Calculated properties

With DFT-r2SCAN, we obtain for tetragonal LaRuPO (P4/nmm) a maximum ρλ over the transport axes of 215 ×10⁻¹⁶ Ω m².
Calculations on monoclinic La₈Sn₂Ge (C2/m) with DFT-r2SCAN yield a maximum ρλ over the transport axes of 34.2 ×10⁻¹⁶ Ω m² and a transport spin polarization Pt of 6 %.
With DFT-r2SCAN, we obtain for tetragonal Mg₂TiCo₅B₂ (P4/mbm) a maximum ρλ over the transport axes of 28.6 ×10⁻¹⁶ Ω m².
Calculations on hexagonal SrRh₆Sb₄ (P-6m2) with DFT-r2SCAN yield a maximum ρλ over the transport axes of 21.6 ×10⁻¹⁶ Ω m².